First-principles data

Ni₄Co (No. 166) was studied in SevenNet-l3i5 (machine-learned potential), where its shear modulus (Hill average) equals 92.56 GPa, its Young's modulus (Hill average) equals 244.2 GPa, its elastic constant C11 equals 375.7 GPa, its elastic constant C12 equals 165.0 GPa, its elastic constant C13 equals 132.4 GPa and its elastic constant C33 equals 413.1 GPa.